Calculated properties

HSE06 on r2SCAN geometries gives an O atom (bonded to 4 In; 3.06 Å from the defect) at interstitial H (charge +1; as a hydroxyl; nearest metals Ga at 2.3 Å, Zn at 2.5 Å, Zn at 2.5 Å, In at 2.6 Å and Zn at 2.7 Å) in InGaZnO4 in the amorphous state (remark: such values missed their lab check; a learned potential made the glass) a quadrupole coupling C_Q of ¹⁷O of 3.72 MHz.